[hybrid DFT (HSE06)] AgLa₂CuSe₄ (space group No. 4): computed lowest direct bandgap = 1.67 eV